Computed values

Compound	Symmetry	Case	Theory	Remark	Result
monoclinic HfO₂	-	S on the O site adjacent to In on the Hf site, lowest formation energy configuration for each q	DFT-r2SCAN	its two charges lie on unlike sites or axes; not checked against measurements	transition level above valence band (+3/+1) 0.98 eV; pressure coefficient of the transition level's height above the valence band (+3/+1) -13 meV/GPa; pressure coefficient of the transition level's depth below the conduction band (+3/+1) 18 meV/GPa
MgZn7Se8	F-43m	Co on Mg's site, an ordered alloy	r2SCAN with HSE06 band edges	less sure for a partly filled d or f shell; the host's gap may be too narrow; this method missed its lab check	transition level above valence band (0/-1) 2.35 eV; transition level below conduction band (0/-1) 0.15 eV
ferroelectric LiTaO3	R3c	Ce on Li's site	DFT-HSE06	a less sure level; may be too deep; less sure for a partly filled d or f shell; the host's gap is unsure; not checked against measurements	transition level above valence band (+2/+1) 5.05 eV; transition level below conduction band (+2/+1) 0.38 eV
zinc-blende SiC	-	Fe on the Si site, net spin moment: 3 μB for charge +1, 4 μB for charge 0	DFT-r2SCAN	a lower electronic state was found; this method missed its lab check	transition level above valence band (+1/0) 0.50 eV; transition level below conduction band (+1/0) 1.22 eV
Aurivillius-phase SrBi₂Ta₂O₉	Cmc2₁, no. 36	Cr on the Ta site	DFT-HSE06	less sure for a partly filled d or f shell; the host's gap is unsure; this method missed its lab check	transition level above valence band (+1/0) 0.65 eV; transition level below conduction band (+1/0) 3.11 eV
cubic CdS	F4̄3m, no. 216	Ba on the Cd site	DD-RSH-CAM	-	transition level above valence band (+2/0) 0.38 eV; transition level below conduction band (+2/0) 2.30 eV
alpha-Al₂O₃	-	Au on the Al site, net spin moment: 1 μB for charge +1, 2 μB for charge 0	DFT-r2SCAN	this method missed its lab check	transition level above valence band (+1/0) 1.84 eV; transition level below conduction band (+1/0) 5.31 eV
cubic GaAs	-	As vacancy adjacent to Be on the Ga site, net spin moment: 1 μB for charge -1, 0 μB for charge -2	DFT-r2SCAN	one charge is never the lowest (negative U); the pair isn't bound at some charges; this method missed its lab check	transition level above valence band (-1/-2) 0.86 eV; transition level below conduction band (-1/-2) 0.10 eV
Mg₃CdTe₄	P4̄3m, no. 215	Zr on the Mg site, alloy with ordered site occupancies	r2SCAN+rVV10 with HSE06 band edges	spin-orbit coupling matters here, and is left out; less sure for a partly filled d or f shell; the host's gap may be too narrow	transition level above valence band (+2/+1) 1.18 eV; transition level below conduction band (+2/+1) 1.58 eV; transition level above valence band (+1/0) 1.96 eV; transition level below conduction band (+1/0) 0.80 eV
wurtzite GaN	P6₃mc, no. 186	F in an interstitial position adjacent to Be on the Ga site, lowest formation energy configuration for each q	DFT-r2SCAN	the pair may not be bound; not checked against measurements	transition level above valence band (-1/-2) 1.68 eV; pressure coefficient of the transition level's height above the valence band (-1/-2) 8 meV/GPa; pressure coefficient of the transition level's depth below the conduction band (-1/-2) 28 meV/GPa
HfZrO₄	P2₁, no. 4	Rh on the Zr site, alloy with ordered site occupancies	r2SCAN with HSE06 band edges	less sure for a partly filled d or f shell; an unsure finite-size correction; the host's gap may be too narrow	transition level above valence band (-3/-5) 4.70 eV; transition level below conduction band (-3/-5) 1.01 eV
monoclinic ZrO₂	P2₁/c, no. 14	Sr on the Zr site, net spin moment: 1 μB for charge +1, 0 μB for charge 0	DFT-r2SCAN	the same atoms are lower as another defect; this method missed its lab check	transition level above valence band (+1/0) 0.15 eV; transition level below conduction band (+1/0) 4.00 eV
InAl3P4	P-43m	Pd on In's site, an ordered alloy	DFT-HSE06	less sure for a partly filled d or f shell; the host's gap may be too narrow	transition level above valence band (+1/0) 0.37 eV; transition level below conduction band (+1/0) 2.03 eV; transition level above valence band (0/-1) 1.07 eV; transition level below conduction band (0/-1) 1.33 eV; transition level above valence band (-1/-2) 1.84 eV; transition level below conduction band (-1/-2) 0.56 eV
zinc-blende ZnSe	F-43m	P on Se's site, net spin 0 μB at charge +1 and 1 μB at charge 0	DD-r2SCAN	-	transition level above valence band (+1/0) 0.24 eV; transition level below conduction band (+1/0) 2.56 eV
Ga₇AlAs₈	F4̄3m, no. 216	Cd on the Ga site, ordered-alloy host, Wyckoff position 24g, coordinated by 4 As atoms (mean bond length 2.46 Å)	DD-RSH-CAM + a hydrogenic model with r2SCAN's band mass	spin-orbit coupling matters here, and is left out; this method missed its lab check	transition level above valence band (0/-1) 0.04 eV; transition level below conduction band (0/-1) 1.67 eV
rhombohedral LaAlO3	R-3c	Cr on Al's site, net spin 2 μB at charge +1 and 3 μB at charge 0	HISS	this method missed its lab check	transition level above valence band (+1/0) 1.58 eV; transition level below conduction band (+1/0) 4.58 eV
MgO	Fm3̄m, no. 225	H in an interstitial position, net spin moment: 0 μB for charge +1, 1 μB for charge 0	DFT-r2SCAN	one charge is never the lowest (negative U); this method missed its lab check	transition level above valence band (+1/0) 4.54 eV; transition level below conduction band (+1/0) 1.15 eV
B20 RuSi	-	Ar in an interstitial position	r2SCAN with HSE06 band edges	an unsure finite-size correction; a lower state may be missing; spin-orbit coupling matters here, and is left out; the carriers may be the host's own; a level near a band edge may be too shallow; may be too deep; a charge may not be stable; only probably shallow; this method missed its lab check	transition level above valence band (+1/0) 0.59 eV; transition level below conduction band (+1/0) 0.15 eV
wurtzite AlN	-	Li on the Al site, net magnetization 3 μB (q = +1), 2 μB (q = 0), metastable geometry for q = 0	DD-r2SCAN	the spin is unsure	transition level above valence band (+1/0) 1.04 eV; transition level below conduction band (+1/0) 5.60 eV
InAl3As4	P-43m	Ge on As's site, an ordered alloy	r2SCAN with HSE06 band edges	this method missed its lab check	transition level above valence band (0/-1) 0.49 eV; transition level below conduction band (0/-1) 1.66 eV
Si₂CN₄	Aea2, no. 41	Rh on the Si site	r2SCAN with HSE06 band edges	less sure for a partly filled d or f shell; the host's gap may be too narrow	transition level above valence band (+1/0) 1.14 eV; transition level below conduction band (+1/0) 4.63 eV; transition level above valence band (0/-1) 2.30 eV; transition level below conduction band (0/-1) 3.47 eV; transition level above valence band (-1/-2) 3.92 eV; transition level below conduction band (-1/-2) 1.85 eV
β-Ga₂O₃	-	Ge on the Ga site adjacent to C on the O site, lowest formation energy configuration for each q	DD-r2SCAN	its two charges lie on unlike sites or axes; not checked against measurements	transition level above valence band (0/-1) 4.38 eV; pressure coefficient of the transition level's height above the valence band (0/-1) 26 meV/GPa; pressure coefficient of the transition level's depth below the conduction band (0/-1) 19 meV/GPa
wurtzite BeO	P63mc	Er on Be's site	G₀W₀@r2SCAN + r2SCAN relaxation energies	the host's gap may be too narrow; not converged with the cell's size; not checked against measurements; 4f levels left out	transition level above valence band (0/-1) 9.03 eV
cubic GaP	-	Nb on the Ga site, net spin moment: 1 μB for charge +1, 2 μB for charge 0	HISS	this method missed its lab check	transition level above valence band (+1/0) 0.57 eV; transition level below conduction band (+1/0) 1.98 eV